Computed values

| Crystal | System | Method | E(HOMO) at a distance of 1.4 Å [eV] | E(HOMO) at a distance of 1.5 Å [eV] | E(HOMO) at a distance of 1.6 Å [eV] | E(HOMO) at a distance of 1.8 Å [eV] | E(HOMO) at a distance of 2 Å [eV] | E(HOMO) at a distance of 2.2 Å [eV] |
|---|---|---|---|---|---|---|---|---|
| an isolated pair of neutral In atoms | lowest electronic state found | scalar-relativistic r2SCAN | -5.53 | -5.58 | -5.37 | -5.03 | -4.76 | -4.51 |